Calculated properties

- Bi₂MnGaO₆ (P1): r2SCAN+U computed energy gap 1.14 eV
- AgCu(BF₄)₂ (P3̄m1): DFT (r2SCAN) electron band mass 0.69 m0